Simulation summary

* Br3CsV (space group P63/mmc, no. 194), v_Cs^0 defect, 30-atom supercell, elemental reference states: PBE (remark: not the ground state; doubtful: it includes the strain energy of another functional's geometry) defect formation energy 2.51 eV
* cubic Laves phase Al2Sr, Al_i^0 defect, aluminum-rich, 24 atoms/cell: LAK (remark: doubtful: it includes the strain energy of another functional's geometry) defect formation energy 1.80 eV
* inverse spinel MgGa2O4 (space group Imma), neutral Ga vacancy (4-fold site), 28-atom cell, from the pure elements: r2SCAN+D3(BJ) (remark: doubtful: it includes the strain energy of another functional's geometry) defect formation energy 10.49 eV
* InGa4P5 (space group Cm), neutral P vacancy (site 3 of 5), 30-atom cell, from the pure elements: PBE (remark: doubtful: it includes the strain energy of another functional's geometry) defect formation energy 2.88 eV
* half-Heusler BiCoZr, Bi_Co^0 defect, 24-atom supercell, elemental reference states: MACE-MPA-0 (machine-learned potential) defect formation energy 5.92 eV
* Fe3Sn (space group Fm-3m), neutral Fe vacancy (next to 4 Fe and 4 Sn), 32-atom cell, Sn-rich: PET-OMat-S (machine-learned potential) defect formation energy 0.15 eV
* PtZnGa2Al2 (space group R3m), neutral Ga vacancy (4-fold site), 24-atom cell, from the pure elements: MACE-MPA-0 (machine-learned potential) defect formation energy 1.17 eV
* MoSi6TaW (space group Cm, no. 8), Ta_Si^0 defect (next to 3 Mo, 5 Si and 2 Ta), 27-atom supercell, elemental reference states: PET-MAD-S 1.6 (machine-learned potential) defect formation energy 1.67 eV
* Ni3Sn-type Ni3Zr, V_Ni^0 defect, nickel-rich, 24 atoms/cell: MACE-MPA-0 (machine-learned potential) defect formation energy 1.45 eV
* BaBe3O4 (space group P-62c, no. 190), V_Be^0 defect (3-fold site), 64-atom supercell, elemental reference states: r2SCAN (remark: doubtful: it includes the strain energy of another functional's geometry) defect formation energy 8.30 eV
* GeNi6Si (space group P4/mmm, no. 123), V_Ge^0 defect, 32-atom supercell, elemental reference states: PBE defect formation energy 3.00 eV
* AuCuNa6O4 (space group Cmmm, no. 65), V_Cu^0 defect, 48-atom supercell, elemental reference states: SevenNet-0 (machine-learned potential) defect formation energy 1.96 eV